Computed values

At the r²SCAN level, Al5PSb4 (R3m) shows an average electron effective mass of 0.18 mₑ.

According to SCAN, Ba2Ag2SeTeH2 (P4mm) has an average electron effective mass of 0.25 mₑ.

According to mBEEF, YNiAs (P63/mmc) has a DOS near EF (about ±0.2 eV) of 0.454 states/eV per atom.

At the r²SCAN level, MgV2Se4 (C2/m) (remark: doubtful: a missing or small moment may come from starting with too little spin, or none; without LO-TO splitting) shows an ω_max(Γ) of 356 cm-1.

At the revTPSS level, Ca5Pd (P-62m) shows a calculated Eg of 0.00 eV.

At the GGA-PBEsol level, RbPtO6Br (P312) shows a min. optical phonon freq. at Γ (imag. as negative) of 66.06 cm-1.

According to optB86b-vdW, copper germanium telluride (Imm2) has a calculated Eg of 0.00 eV.

According to GGA-PBEsol, LaNi3Cu2 (P6/mmm) has a DOS near EF (about ±0.2 eV) of 0.578 states/eV per atom, an isotropically averaged Drude plasma energy of 3.738 eV, a ħω_p,ab of 3.179 eV, a c-axis Drude plasma frequency of 4.660 eV, a direction-averaged resistivity scaling figure of merit (ρ0λ) of 13.58 10⁻¹⁶ Ω m² and a ρ0λ within the basal plane of 16.14 10⁻¹⁶ Ω m².